crystal  space group  case  theory  remark  result
RbAg3Se2  P-3m1  Se-site Br, 1 out of 12  r2SCAN+D4  -  total magnetic moment per cell 1 μB; largest single-site spin moment (m_max) 0.165 μB
Ta11Nb (010) surface  Cmmm  t_film = 20.9 Å  rev-vdW-DF2  doubtful: it includes the strain energy of another functional's geometry  surface energy per unit area 2.69 J/m^2
W2TiMoSi4  Pmm2  -  r2SCAN+SOC  -  DOS near E_F (about ±0.4 eV) 0.460 states/eV per atom
Ni3In  P63/mmc  In-site Ag, 1 out of 6  vdW-DF-cx  doubtful  total magnetic moment per cell 4.332 μB
TiV2N (100) surface  P4/nmm  t_film = 7.5 Å  PBEsol  -  work function 3.62 eV
V2PtNi8 (100) surface  C2/m  t_film = 12.4 Å  WC  -  work function 4.39 eV
Cd3Hg4ZnS8  Pm  Cd-site Ag (site 3 of 3), 1 out of 6  HSE06  doubtful  total magnetic moment per cell 0.000 μB; largest single-site spin moment (m_max) 0.000 μB
Ni4Si  I4/m  -  LAK  -  DOS near E_F (about ±0.4 eV) 1.218 states/eV per atom
TaPd  P4/nmm  Pd-site Pb, 1 out of 16  OFR2  doubtful: it includes the strain energy of another functional's geometry  ΔE_sub 2.19 eV
Cs2SrZn2Se4 (110) surface  C2/m  t_film = 12.2 Å  HSE12s  -  electron affinity χ 2.57 eV
TaSnSSe3  P3m1  S-site Bi, 1 out of 4  PET-OMAD-S (machine-learned potential)  doubtful: it includes the strain energy of another functional's geometry  ΔE_sub 2.18 eV
Sc2Te3  C2/m  neutral Te interstitial, 30-atom cell, Te-rich  LDA  doubtful: it includes the strain energy of another functional's geometry  defect formation energy 1.15 eV
Ga3S4  I41/amd  -  HSE06  -  DOS near E_F (about ±0.4 eV) 0.229 states/eV per atom
Rb2WClI3Br2  Cm  -  mBEEF  -  E_f -1.06 eV/atom
MgCdCu3Ga  P63mc  -  r2SCAN  -  DOS near E_F (about ±0.4 eV) 0.192 states/eV per atom; energy relative to the composition-weighted average of Mg2Cu3Ga and Cd2Cu3Ga in their P63/mmc forms -17.30 meV/atom
NaBi3O4Br2 (110) surface  Amm2  t_film = 3.9 Å  N12  doubtful: it includes the strain energy of another functional's geometry  surface energy per unit area 0.35 J/m^2
In6AlP2As5  R3m  As-site Si (site 5 of 5), 20% Si doping  r2SCAN+SOC  -  theoretical energy gap between occupied and unoccupied states 0.000 eV
GeBi2S2Te2  R3m  Bi-site Pb (site 1 of 2), 1 out of 8  r2SCAN+rVV10  -  unit-cell edge length a 4.111 angstrom; c-axis lattice parameter 40.15 angstrom; mean distance between the dopant and its 6 nearest neighbours 3.054 angstrom; ΔV_atom/V_atom -0.895 %
CaPb2SnTe3S  Pm  -  PBEsol  -  E_f -0.69 eV/atom
Ta3MoSi2  Fmm2  (110) surface, 4.3 Å film  r2SCAN  doubtful  work function 4.00 eV
Hf2AlN MAX phase  P63/mmc  neutral N vacancy, 32-atom cell  OFR2  -  DOS near E_F (about ±0.4 eV) 0.448 states/eV per atom
Zr3RhNiAuZn3  P3  neutral Au-on-Zn antisite, 27-atom host supercell  PBEsol  -  DOS near E_F (about ±0.4 eV) 0.651 states/eV per atom
Ca2SnO4  Pbam  Sn-site Zn, 1 out of 4  r2SCAN  -  unit-cell edge length a 5.768 angstrom; b lattice parameter 9.559 angstrom; c-axis lattice parameter 3.275 angstrom; mean distance between the dopant and its 6 nearest neighbours 2.105 angstrom; ΔV_atom/V_atom -0.952 %
MgNbRuAl  F-43m  (110) surface, 4.4 Å film  r2SCAN  -  work function 4.14 eV